DFT results

1. ordered Hf0.25Ti0.75C [Pm-3m]: RPA on RPBE's orbitals, for r2SCAN+rVV10's lowest face surface formation energy calculated within the random-phase approximation (RPA) 2.01 J/m²
2. La4O4TeF2 [I4/mmm]: r²SCAN ΔH_f -3.8 eV per atom
3. KAcO2 [R-3m]: r²SCAN electronic part of the relative permittivity at the r²SCAN level 3.37
4. Ni7Fe5 [C2/m]: r²SCAN maximum local magnetic moment 3.10 μB, spontaneous magnetization 1.72 T, absolute value of the spin polarization at E_F 52 %, lowest energy among non-FM spin configurations, referenced to FM 57 meV per magnetic atom
5. Sn2Pd2IrOsHf4AsTe(11-20) slab [R3m]: r²SCAN γ_surf 1.7 J/m²
6. OsCoRe2 [Cmcm], isolated Cu solute atom: r²SCAN solution energy of Cu relative to its pure element 0.56 eV, Cu solution enthalpy at saturation 0.56 eV, misfit volume of Cu 1.4 Å3, heat of solution at saturation minus that from the element 0.00 eV
7. CuGaSiTe4 [I-4]: r²SCAN electronic part of the relative permittivity at the r²SCAN level 10.74
8. Y5Ge4Te [Pmmn]: PBEsol magnetization M 0.0 μB/atom